DFT results

Compound  Space group  System  Theory  Result
AlRh  P213  -  PBEsol+DMFT  maximum PM-phase persistent d-shell moment 0.028 μ_B; largest instantaneous d-electron local moment 1.125 μ_B
cubic perovskite NbBaO3  -  -  PBEsol+DMFT  maximum PM-phase persistent d-shell moment 0.173 μ_B; largest instantaneous d-electron local moment 1.488 μ_B; mass enhancement m*/m 1.236
InFeY  C2/m  P = 4 GPa  PBEsol+DMFT  maximum PM-phase persistent d-shell moment 0.633 μ_B; largest instantaneous d-electron local moment 1.854 μ_B; mass enhancement m*/m 1.758
NbS  P-6m2  -  PBEsol+DMFT  maximum PM-phase persistent d-shell moment 0.103 μ_B; largest instantaneous d-electron local moment 1.719 μ_B; mass enhancement m*/m 1.121
CuV2O6  P-1  +1% uniaxial strain along [001]  PBEsol+DMFT  maximum PM-phase persistent d-shell moment 0.805 μ_B; largest instantaneous d-electron local moment 0.934 μ_B
Cu4PtCo4  I4/mmm  -  PBEsol+DMFT  maximum PM-phase persistent d-shell moment 1.078 μ_B; largest instantaneous d-electron local moment 1.671 μ_B; mass enhancement m*/m 2.744
Hf2Ni2Au  P4/mbm  -3% biaxial strain in the (100) plane  PBEsol+DMFT  maximum PM-phase persistent d-shell moment 0.024 μ_B; largest instantaneous d-electron local moment 1.027 μ_B; mass enhancement m*/m 1.068
Co2Pt3Fe2  C2/m  -  PBEsol+DMFT  maximum PM-phase persistent d-shell moment 2.382 μ_B; largest instantaneous d-electron local moment 2.698 μ_B